Computed values

[RPBE on rescaled rev-vdW-DF2 geometries] one Sn-for-Si substitution 3.1 Å deep in C54-type TiSi2(111) with Si termination, axes chosen so that a < b < c (remark: the same calculation in rev-vdW-DF2 missed its lab check on pure metals; the clean surface is partly reconstructed): substitution energy E_sub (Sn from solid α-Sn, Si to solid Si) = 1.35 eV, ΔE_seg (this site minus the equivalent site at 4.4 Å depth) = -0.08 eV
[r²SCAN+rVV10 on rescaled rev-vdW-DF2 geometries] Si-terminated PtSi(011) with one Si atom in the surface plane replaced by Mo, indexed with b < a < c, Mo off-site after relaxation (remark: the same calculation in rev-vdW-DF2 missed its lab check on pure metals): formation energy of substitutional Mo on the Si site (referenced to the elemental solids) = 3.08 eV, ΔE_seg (this site minus the equivalent site at 5.1 Å depth) = -0.25 eV
[RPBE on rescaled rev-vdW-DF2 geometries] indium incorporated at one lattice site of the silicon plane that terminates the (112) surface of tetragonal MoSi2 (remark: the same calculation in rev-vdW-DF2 missed its lab check on pure metals): reaction energy of In-for-Si substitution by InH3 gas, with 3/2 H2(g) and solid Si as by-products = -1.78 eV, ΔE_seg (this site minus the equivalent site at 4.4 Å depth) = -2.41 eV
[RPBE on rescaled rev-vdW-DF2 geometries] single substitutional Ni impurity in the surface plane of Ru(10-10) (remark: the same calculation in rev-vdW-DF2 missed its lab check on pure metals): substitution energy E_sub (Ni from FM bulk Ni, Ru to bulk Ru) = -0.33 eV, ΔE_seg (this site minus the equivalent site at 4.6 Å depth) = -0.61 eV
[BEEF-vdW on rescaled rev-vdW-DF2 geometries] single substitutional Mn impurity in the surface plane of Ir(111) (remark: the same calculation in rev-vdW-DF2 missed its lab check on pure metals): ΔE_subst with atomic Mn(g) as source and Ir(s) as sink = -4.02 eV, ΔE_seg (this site minus the equivalent site at 4.4 Å depth) = -0.06 eV
[BEEF-vdW on rescaled rev-vdW-DF2 geometries] Sn_W in W(100) (site depth 1.5 Å) (remark: the same calculation in rev-vdW-DF2 missed its lab check on pure metals): substitution energy E_sub (Sn from solid α-Sn, W to solid W) = 1.49 eV, ΔE_seg (this site minus the equivalent site at 4.6 Å depth) = -0.75 eV
[rev-vdW-DF2] Sn replacing one Ni atom in the topmost atomic layer of the Ni-terminated (100) surface of δ-Ni2Si, c > a > b cell setting (remark: this method missed its lab check on pure metals; the clean slab may be magnetic): substitution energy (Sn taken from solid α-Sn, Ni returned to ferromagnetic solid Ni) = -0.57 eV
[rev-vdW-DF2] S in place of one Al atom in the top plane of the Al/Rh-terminated RhAl(110) surface, S relaxes off the site (remark: this method missed its lab check on pure metals): E_f(S_Al) referenced to H2S(g) − H2(g) and solid Al = 0.97 eV, ΔE_seg (this site minus the equivalent site at 4.3 Å depth) = -2.68 eV
[r²SCAN+rVV10 on rescaled rev-vdW-DF2 geometries] Si-terminated CoSi2(111) with one Si atom in the surface plane replaced by Ti, off-site relaxation of Ti (remark: the same calculation in rev-vdW-DF2 missed its lab check on pure metals; the thin clean slab is slightly more stable with its upper planes slid): formation energy of substitutional Ti on the Si site (referenced to the elemental solids) = -0.09 eV, ΔE_seg (this site minus the equivalent site at 6.1 Å depth) = -0.05 eV
[BEEF-vdW on rescaled rev-vdW-DF2 geometries] silver incorporated substitutionally at one site in the highest atomic plane of the stepped molybdenum (321) surface (remark: the same calculation in rev-vdW-DF2 missed its lab check on pure metals): formation energy of substitutional Ag on the Mo site (referenced to the elemental solids) = -0.24 eV, ΔE_seg (this site minus the equivalent site at 4.0 Å depth) = -2.22 eV
[RPBE on rescaled rev-vdW-DF2 geometries] single substitutional Cu impurity in the surface plane of Rh(100) (remark: the same calculation in rev-vdW-DF2 missed its lab check on pure metals): formation energy of substitutional Cu on the Rh site (referenced to the elemental solids) = -0.15 eV, ΔE_seg (this site minus the equivalent site at 3.7 Å depth) = -0.50 eV
[BEEF-vdW on rescaled rev-vdW-DF2 geometries] substitutional Pd at the Si site 2.5 Å below the Ni/Si-terminated NiSi(111) surface, c > a > b cell setting (remark: the same calculation in rev-vdW-DF2 missed its lab check on pure metals): formation energy of substitutional Pd on the Si site (referenced to the elemental solids) = 0.99 eV, ΔE_seg (this site minus the equivalent site at 4.9 Å depth) = -0.20 eV
[r²SCAN+rVV10 on rescaled rev-vdW-DF2 geometries] Ru in place of one Al atom 2.1 Å below the Al/Ni-terminated NiAl(110) surface (remark: the same calculation in rev-vdW-DF2 missed its lab check on pure metals): formation energy of substitutional Ru on the Al site (referenced to the elemental solids) = 2.10 eV, ΔE_seg (this site minus the equivalent site at 4.2 Å depth) = -0.16 eV
[rev-vdW-DF2] one hafnium atom incorporated in MnP-type RhSi at the silicon lattice site 4.2 Å below the (011) surface terminated by silicon, c > a > b cell setting (remark: this method missed its lab check on pure metals; a whole plane shifted sideways, so it may depend on the slab's size): formation energy of substitutional Hf on the Si site (referenced to the elemental solids) = 1.07 eV
[BEEF-vdW on rescaled rev-vdW-DF2 geometries] Ge in place of one Si atom in the top plane of the Si-terminated Mo3Si(110) surface (remark: the same calculation in rev-vdW-DF2 missed its lab check on pure metals): formation energy of substitutional Ge on the Si site (referenced to the elemental solids) = -0.04 eV, ΔE_seg (this site minus the equivalent site at 3.2 Å depth) = -0.76 eV
[rev-vdW-DF2] F in place of one Si atom 4.2 Å below the Ru/Si-terminated CsCl-type RuSi(110) surface (remark: this method missed its lab check on pure metals): substitution energy of F for Si (F referenced to gas-phase HF minus ½ H2, Si to solid Si) = 3.70 eV
[BEEF-vdW on rescaled rev-vdW-DF2 geometries] Ge in place of one Si atom 0.5 Å below the Si-terminated tetragonal WSi2(112) surface (remark: the same calculation in rev-vdW-DF2 missed its lab check on pure metals): formation energy of substitutional Ge on the Si site (referenced to the elemental solids) = 0.07 eV, ΔE_seg (this site minus the equivalent site at 4.4 Å depth) = -0.70 eV
[r²SCAN+rVV10 on rescaled rev-vdW-DF2 geometries] one O atom replacing one Al atom 2.8 Å under the Al-terminated (100) face of RuAl, off-site relaxation of O (remark: the same calculation in rev-vdW-DF2 missed its lab check on pure metals): E_f(O_Al) referenced to H2O(g) − H2(g) and solid Al = 4.78 eV, ΔE_seg (this site minus the equivalent site at 5.8 Å depth) = -0.19 eV
[r²SCAN+rVV10 on rescaled rev-vdW-DF2 geometries] B in place of one N atom in the top plane of the N-terminated ε-TaN(10-11) surface (remark: the same calculation in rev-vdW-DF2 missed its lab check on pure metals): substitution energy (B taken from gaseous BH3 minus 3/2 H2, N returned to gaseous NH3 minus 3/2 H2) = 1.82 eV, ΔE_seg (this site minus the equivalent site at 4.8 Å depth) = 0.77 eV
[BEEF-vdW on rescaled rev-vdW-DF2 geometries] Cl_Cu in Cu(110) (site depth 3.7 Å) (remark: the same calculation in rev-vdW-DF2 missed its lab check on pure metals): substitution energy of Cl for Cu (Cl referenced to gas-phase HCl minus ½ H2, Cu to solid Cu) = 2.21 eV
[BEEF-vdW on rescaled rev-vdW-DF2 geometries] one S atom replacing one Si atom 1.9 Å under the Si-terminated (10-12) face of NbSi2 (remark: the same calculation in rev-vdW-DF2 missed its lab check on pure metals): E_f(S_Si) referenced to H2S(g) − H2(g) and solid Si = 0.24 eV, ΔE_seg (this site minus the equivalent site at 4.1 Å depth) = -0.33 eV